Computed values

Q: What does r2SCAN+rVV10 give for AgZnGa [I4mm]?
A: The formation energy per atom is 0.04 eV atom⁻¹.